Calculated properties

formula  space group  case  functional  remark  result
Co<sub>7</sub>Ga  Fm-3m, cubic  point defect Si<sub>Ga</sub>, substituted fraction x = 1/4  DFT-PBEsol  -  density of states within about 0.4 eV of the Fermi level 1.384 states/eV per atom; spin polarisation near the Fermi level -50.87 %; largest spin moment on one atom 1.519 μB
TaPt<sub>2</sub>Ni (100)  Pmmn, orthorhombic  film thickness 4.4 Å  HSEsol+SOC  doubtful: it includes the strain energy of another functional's geometry  surface energy 2.45 J/m2
ZrAgAl  P-6m2, hexagonal  -  DFT-PBEsol  without LO-TO splitting  highest zone-center phonon 313 cm-1
Ca<sub>4</sub>GeSe<sub>5</sub>  I4, tetragonal  point defect F<sub>i</sub> (q = 0), calculated in a cell of 30 atoms  HSEsol  -  calculated widest gap near the Fermi level 1.811 eV; calculated gap between filled and empty levels 0.580 eV; net spin moment of the cell 1 μB; largest spin moment on one atom 0.170 μB